Computed values

| crystal | space group | case | theory | closest fluorine–tin distance, charge state +1 [angstrom] | closest fluorine–tin distance, charge state -1 [angstrom] |
|---|---|---|---|---|---|
| α-SnO | P4/nmm | F interstitial defect | DD-RSH-CAM | 1.92 | 2.25 |